DFT results

hybrid DFT (HSE06) run on polar orthorhombic hafnium dioxide (No. 29), fluorine replacing oxygen adjacent to lanthanum replacing hafnium (remark: the host may rearrange around F_O–La_Hf(+2)) finished: defect magnetic moment μ in the q = +2 state = 2 Bohr magnetons